DFT results

oxygen vacancy close to the interface between amorphous Al2O3 and (-201) β-Ga2O3, d = 4.4 Å from interface 2 into a-Al2O3, local coordination 3 × Al / HSE06 hybrid DFT (remark: one site in one model) / net magnetic moment (spin only) in charge state +2 0.00 μ_B / shortest distance between Al atoms on opposite sides of the vacancy, charge state +2 3.02 Å
O-vacancy defect with 2 added H near the interface of amorphous SiO2 on amorphous InGaZnO4, model 2, d_int = 1.7 Å (in a-SiO2, from interface #1) / HSE06 hybrid DFT (remark: one site in one model) / net magnetic moment (spin only) in charge state 0 0.00 μ_B
substrate-free 1L 2H-WS2 with one Te adatom / HSE06 hybrid DFT (remark: such sites, shapes and spins missed their lab check) / μ_spin, net, at charge +1 1 μ_B / nearest-neighbour Te–S distance in charge state +1 2.38 Å / Δz of Te above the outermost atomic plane (q = +1) 2.33 Å / Bader partial charge on the Te atom, cell charge +1 0.44 e / μ_spin, net, at charge 0 0.0 μ_B / nearest-neighbour Te–S distance in charge state 0 2.34 Å
V_O near the m-HfO2(001)/a-SiO2 interface, 5.9 Å into monoclinic HfO2 from interface 2, site bonded to 3 Hf / HSE06 hybrid DFT (remark: one site in one model) / net magnetic moment (spin only) in charge state -2 0.00 μ_B / shortest distance between Hf atoms on opposite sides of the vacancy, charge state -2 3.02 Å
an O vacancy near the interface of amorphous HfO2 on amorphous Al2O3, 4.2 Å into the amorphous Al2O3 from interface 2, at a site bonded to 3 Al / HSE06 hybrid DFT (remark: one site in one model) / net magnetic moment (spin only) in charge state 0 0.00 μ_B / shortest distance between Al atoms on opposite sides of the vacancy, charge state 0 2.70 Å
SH on Te's site in free-standing monolayer 2H-MoTe2 / HSE06 hybrid DFT (remark: the spin is unsure; may be a broken-symmetry spin state; such sites, shapes and spins missed their lab check) / μ_spin, net, at charge -1 2 μ_B / μ_spin, net, at charge -2 3 μ_B
Ga-site Ge with added H close to the a-Al2O3/a-InGa3Zn2O8 interface, d_int = 2.1 Å (in a-InGa3Zn2O8, from interface #1) / HSE06 hybrid DFT (remark: one site in one model) / net magnetic moment (spin only) in charge state +2 0.00 μ_B
substitutional Sn on the Hf site in freestanding 1T-HfS2 monolayer / HSE06 hybrid DFT (remark: such sites, shapes and spins missed their lab check) / μ_spin, net, at charge -1 1 μ_B / nearest-neighbour Sn–S distance in charge state -1 2.62 Å / Bader partial charge on the Sn atom, cell charge -1 1.53 e / μ_spin, net, at charge -2 0.0 μ_B / nearest-neighbour Sn–S distance in charge state -2 2.71 Å / Bader partial charge on the Sn atom, cell charge -2 1.24 e
an extra Al atom in amorphous MgAl2O4, charge 0, mean over cells / r2SCAN meta-GGA (remark: a learned potential made the glass) / total spin moment at the initial state (IS) of the hop 1 μ_B / distance from Al to its nearest atom at the start of migration 1.81 Å / glass strain energy at the initial minimum of the migration path 5.25 eV
N dangling bond (backed by three Ga) with O in place of the N near the interface of Si3N4 on the polar faces of GaN, interface 2 (Si3N4 on N-polar GaN(000-1)), 1.0 Å into the GaN / HSE06 hybrid DFT (remark: one site in one model) / net magnetic moment (spin only) in charge state 0 0.00 μ_B / nearest-neighbor distance of the O atom, to Ga, charge state 0 1.883 Å / q_IAO(O), charge state 0 -0.74 e
extra In atom in amorphous hydrogenated SiC (SiC:H) containing 42% H, defect charge 0, ensemble average over cells / r2SCAN meta-GGA (remark: the glass is a bond-switching model) / total spin moment at the initial state (IS) of the hop 1 μ_B / distance from In to its nearest atom at the start of migration 2.28 Å / glass strain energy at the initial minimum of the migration path 1.03 eV
interstitial H defect in the near-interface region of a HfO2/SiO2/Si0.75Ge0.25(001) stack with the Si0.75Ge0.25 strained to match Si, 1.0 Å into the Si0.75Ge0.25 from interface 1, the upper (001) face of Si0.75Ge0.25 against SiO2, bonded to 2 Si at charge +1, bonded to 1 Si at charge -1 / HSE06 hybrid DFT (remark: one site in one model) / net magnetic moment (spin only) in charge state 0 1 μ_B / nearest-neighbor distance of the H atom, to Si, charge state 0 1.545 Å / q_IAO(H), charge state 0 -0.18 e / maximum on-site spin moment from Hirshfeld partitioning, on Si, charge state 0 0.31 μ_B
O vacancy near the amorphous HfO2/amorphous In3GaZn2O8 interface, d = 3.4 Å from interface 1 into a-HfO2, local coordination 3 × Hf / HSE06 hybrid DFT (remark: one site in one model) / net magnetic moment (spin only) in charge state +1 1 μ_B / shortest distance between Hf atoms on opposite sides of the vacancy, charge state +1 3.25 Å / maximum on-site spin moment from Hirshfeld partitioning, on Hf, charge state +1 0.30 μ_B
missing germanium atom near the interface of pseudomorphic Si0.75Ge0.25 on Si(001), 3.4 Å from interface 1 on the Si0.75Ge0.25 side, at a site with 2 Ge and 2 Si nearest neighbours / HSE06 hybrid DFT (remark: one site in one model) / net magnetic moment (spin only) in charge state -1 1 μ_B / minimum Si-Ge distance across the vacancy (q = -1) 2.86 Å / maximum on-site spin moment from Hirshfeld partitioning, on Ge, charge state -1 0.40 μ_B
free-standing monolayer h-BN with a single N vacancy, in a periodic sheet of 71 atoms / r²SCAN+rVV10 / total magnetic moment μ_tot (spin contribution) 1 μ_B / radius of the widest straight channel through the sheet (to the nuclei) 1.39 Å / out-of-plane buckling 0.51 Å / largest displacement of an atom as the defect relaxes 0.36 Å
O vacancy with added H near the amorphous Al2O3/amorphous InGaZn4O7 interface, d_int = 6.4 Å (in a-InGaZn4O7, from interface #1) / HSE06 hybrid DFT (remark: one site in one model; the passivant doesn't stay bonded at the defect) / net magnetic moment (spin only) in charge state +3 0.00 μ_B / nearest-neighbor distance of the H atom, to O, charge state +3 0.969 Å / q_IAO(H), charge state +3 0.38 e